Simulation summary

PBEsol gives gadolinium nickel borocarbide (space group I4/mmm) an average DOS within approximately ±0.2 eV of the Fermi level of 0.468 states/eV per atom, a DOS spin polarization near E_F of -9.27 % and a largest local spin magnetic moment μ_spin of 6.819 Bohr magnetons. HSE06 predicts that PdInSn (space group F-43m) has an elastic stiffness coefficient c44 of 30.85 GPa, a Voigt-Reuss-Hill Poisson ratio ν_VRH of 0.343, a speed of sound (longitudinal, polycrystalline) of 3.793 km s⁻¹, a polycrystalline transverse sound velocity of 1.854 km s⁻¹ and a Debye temperature Θ_D from the average sound velocity of 220.9 K. r2SCAN predicts that FeNi3 (space group I4/mmm) (on the lattice of FePd3) has a calculated electronic band gap of 0.00 eV. PBEsol gives TiTaAl2 (space group Pmmm) a polycrystalline transverse sound velocity of 3.119 km s⁻¹ and a Debye temperature Θ_D from the average sound velocity of 410.5 K. MS-PBEl predicts that Ba6SSe3Te2 (space group C2/m) has a calculated electronic band gap of 2.13 eV. PBEsol gives RbYTe2 (space group R-3m) a Debye temperature Θ_D from the average sound velocity of 189.9 K. MACE-MPA-0 (machine-learned potential) gives LaZnSi (space group P63/mmc) (remark: without LO-TO splitting) a highest-frequency Γ mode without LO–TO splitting of 286 cm^-1. SCAN predicts that B3As2Sb (space group I-4m2) (+6.75% shear strain between [001] and [110]) has a calculated electronic band gap of 0.48 eV. LDA predicts that Ti2CAs (space group R-3m) has a mean atomic volume of 12.8 Å3/atom. HSE06 predicts that cadmium metatantalate (space group Imm2) (remark: doubtful) has an electron effective mass m* of 0.79 m_0. PET-OMat-S (machine-learned potential) gives Sr2Ir3Cu (space group R-3m) an elastic stiffness coefficient c44 of 44.48 GPa, a Voigt-Reuss-Hill Poisson ratio ν_VRH of 0.304, a speed of sound (longitudinal, polycrystalline) of 4.010 km s⁻¹, a polycrystalline transverse sound velocity of 2.129 km s⁻¹ and a Debye temperature Θ_D from the average sound velocity of 265.0 K. HISS predicts that Cd3SnS4 (space group P4/mmm) (on the lattice of Pb3SnS4) has a calculated electronic band gap of 0.00 eV. PBEsol+D3(BJ) gives CaAl2S4 (space group R-3m) (remark: without LO-TO splitting) a highest-frequency Γ mode without LO–TO splitting of 596 cm^-1. HSE06 gives chalcopyrite silver gallium diselenide (space group I-42d) a calculated electronic band gap of 1.39 eV. In experiments on AgGaSe2 (I-42d), the band gap is 1.8 eV (chalcopyrite, 298 K). PET-OMat-S (machine-learned potential) predicts that Mo3Al2Cu3 (space group P-4m2) has a formation energy from the elements of 0.06 eV atom⁻¹. PBEsol predicts that Mg2AgGaSe4 (space group I-42m) (+3.38% shear deformation between [100] and [001]) (remark: without LO-TO splitting) has a highest-frequency Γ mode without LO–TO splitting of 280 cm^-1.